DFT results

bare (100) face of TiN, reaction benzaldehyde → C7H5O* + H* (by C-H scission, on the surface's metal atoms), simulation cell cross-section 1.16 nm²
functional: optB88-vdW//r2SCAN+rVV10
remark: not checked against measurements; the product is barely a minimum
ΔE_rxn (separated reactants → adsorbed products): -0.23 eV

reaction PhEt* + O* → cyclo[C(CHCH3)CHCHCHCHCH]* + OH* on Mo(321), PhEt: ethylbenzene
functional: optB88-vdW//rev-vdW-DF2
remark: not checked against measurements
ΔE of reaction with adsorbates at infinite separation: -0.15 eV